Calculated properties

Within hybrid DFT (HSE06), a sheet of TiSeTe is found to have a computed bandgap of 0.66 eV.
aluminum nitride (AlN) in No. 225 was studied in vdW-DF2, where its K0 equals 221 GPa. In the lab, it shows a bulk modulus of 221 GPa (rock-salt, high-pressure phase, zero-pressure value, energy-dispersive XRD).
scheelite-type AgTcO4 in I41/a (+1% uniaxial strain along [001]) was studied in DFT (r2SCAN), where its average lateral strain equals -0.409 %.
palladium cobalt ruthenium germanide (PdCo₂RuGe₂) in No. 187 was studied in DFT-PBEsol, where its magnetic moment equals 0.37 μ_B/atom.
hexagonal AlO₃Y in No. 194 (-0.8% strain applied along the [11̄00] axis) was studied in DFT-PBE, where its computed Eg (direct) equals 4.088 eV.
hcp Ir was studied in revPBE, where its lowest ω_opt(Γ) (< 0 if imaginary) equals 116.9 cm-1.
Within DFT (LDA), zirconium tantalum carbide (ZrTaC₂) in No. 166 (+2% strain applied along the [0001] axis) is found to have a V/N of 11.7 Å^3/atom.
Within revPBE, LuNi₅ intermetallic in No. 191 (under biaxial strain of +1.2% in the (112̄0) plane) is found to have a computed bandgap of 0.00 eV.
lithium copper oxide (LiCuO) in No. 67 was studied in DFT-PBEsol, where its harmonic average of the effective mass of holes over crystal directions equals 0.755 m0.
Within DFT-PBE, Mn3RhN in Pm-3m (remark: doubtful: a missing or small moment may come from starting with too little spin, or none) is found to have a density of states within about 0.2 eV of the Fermi energy of 1.244 states/eV per atom, a Hill-averaged shear modulus GH of 166.0 GPa, an aggregate Young's modulus Y (VRH) of 418.9 GPa, a c11 of 566.8 GPa, a c12 of 155.4 GPa and a c44 of 143.8 GPa.
Within DFT-PBEsol, Fe2PtNi in Pmm2 (-1.5% biaxial strain in the (010) plane) is found to have a density of states within about 0.2 eV of the Fermi energy of 0.864 states/eV per atom, an average vF of 3.084 10⁵ m/s, an electron spin polarization in an energy window around EF of -44.58 %, a largest single-site spin moment (m_max) of 2.634 Bohr magnetons, an E_strained − E_unstrained of 8.167 meV/atom and an average of the two in-plane principal stresses (tension taken as positive) of -7.155 GPa.
GdLuO3 in P3m1 was studied in DFT-PBE, where its K0 equals 142 GPa.